Simulation summary

At the r2SCAN+rVV10 shifted to the HSE06 gap level, orthorhombic (H3O)NO3·2H2O (P212121) shows a photon energy hν at the 1 per micron onset of direct absorption of 6.76 eV, a calculated absorption onset energy minus bandgap of 1.04 eV, a photon energy hν at the 10 per micron onset of direct absorption of 6.80 eV, a linear absorption coefficient (direct transitions, 589 nm) of 0.00 per μm and a photovoltaic efficiency limit of a 0.5 μm film from direct optical transitions of 0.0 %.
At the r2SCAN shifted to the HSE06 gap level, trigonal BaTbPuO6 (P-31c) (remark: 4f levels left out) shows a photon energy hν at the 1 per micron onset of direct absorption of 3.32 eV, a calculated absorption onset energy minus bandgap of 0.09 eV, a photon energy hν at the 10 per micron onset of direct absorption of 3.66 eV, a linear absorption coefficient (direct transitions, 589 nm) of 0.00 per μm and a photovoltaic efficiency limit of a 0.5 μm film from direct optical transitions of 2.1 %.